1. CsRbPbSnCl6 (P2/m): PET-OMat-S (machine-learned potential) (remark: doubtful: the cell and its end members may not have kept one structure) energy relative to the composition-weighted average of Cs2PbSnCl6 and Rb2PbSnCl6 in their P4/m forms 1.448 meV per atom